DFT results

Compound	Space group	System	Theory	Remark	Result
Pb3S2Se	Immm	-	HISS	-	calculated band gap 0.97 eV
Sc4SiAsS2	P2/m	Al substituting for Si, 1 in 4	DFT-r2SCAN	-	substitution energy 1.80 eV
Ga2Al2P3Sb	P3m1	neutral Al-on-Sb antisite, 32-atom cell, from the pure elements	DFT (LDA)	doubtful: it includes the strain energy of another functional's geometry	formation energy 0.93 eV
HfNi3Zn2	P-3m1	In substituting for Zn (next to 3 Hf, 8 Ni and 3 Zn), 1 in 12	MS-PBEl	doubtful: it includes the strain energy of another functional's geometry	substitution energy 0.31 eV
gamma-InSe	-	freestanding sheet, 1 layer thick	PET-MAD-S 1.6+D3(BJ) (machine-learned potential)	-	formation energy -0.61 eV/atom
Sc₂Cu₂In	P4/mbm	-	DFT-r2SCAN	-	lattice constant a 7.181 Å; lattice constant c 3.474 Å; density 6.151 g/cm³; mean distance to the nearest neighbour 2.666 Å; shortest distance between two atoms 2.507 Å
Ga₇AlAs₈	P3m1	Fe-on-Ga substitution (site 2 of 7), 1/21 substitution	DFT-r2SCAN	-	net spin moment of the cell 4.999 μB; largest spin moment on one atom 3.594 μB
Mg5ZnO6	P-4m2	(110) surface, 11.9 Å film	HSEsol	doubtful: it includes the strain energy of another functional's geometry	surface energy 1.08 J/m2
CaRuSn	P4/nmm	(100) surface, 6.8 Å film	TASK	-	density of states within about 0.2 eV of the Fermi level 0.604 states/eV per atom
Y2FeCo3	P63/mmc	-	DFT-PBEsol	-	elastic constant C13 85.07 GPa; elastic constant C33 183.6 GPa; elastic constant C44 29.64 GPa; largest spin moment on one atom 2.190 μB; Poisson's ratio (Hill average) 0.364; longitudinal speed of sound in a polycrystal 4.671 km/s
AgAsS	Pnma	(001) surface plane, 11.8 Å thick film	DFT-r2SCAN	-	work function 4.83 eV
Mg₂Rh₃Ge₂	R3̄m	neutral Mg on the Ge site, relative to the pure elements, supercell of 28 atoms	DFT-r2SCAN	-	formation energy 0.61 eV
MgScZr₂C	P4/mmm	-	DFT-r2SCAN	-	density of states within about 0.4 eV of the Fermi level 0.574 states/eV per atom
orthorhombic SrCuO₂	-	(100) surface plane, 7.2 Å thick film	DFT-HSE06	-	work function 2.12 eV
V	Pm3̄n	(001) surface plane, 11.2 Å thick film	DFT-HSE06	-	density of states within about 0.2 eV of the Fermi level 0.804 states/eV per atom
Mg₂CrCo₃S₈	R3̄m	neutral S on the Mg site, calculated in a cell of 28 atoms	MS-B86bl	not the ground state; doubtful: the moment doesn't fit the electron count, so bands are partly filled on this k-mesh	net spin moment of the cell 6.225 μB; largest spin moment on one atom 2.895 μB